DFT results

r2SCAN on HSE06 geometries gives the (F_O + Ti_Hf) complex in monoclinic HfO2 (space group P21/c) (charge -1, spin 1, on the O site with 3 Hf at a mean 2.08 Å, about C1 symmetry, nucleus: O with 3 Hf at 2.09 to 2.18 Å and 1 Ti at 2.21 Å, 2.21 Å from the atom with the most spin) a ¹⁷O quadrupolar coupling constant CQ of -0.73 MHz and an integrated spin magnetization in the atom's Voronoi volume of 0.035 electrons.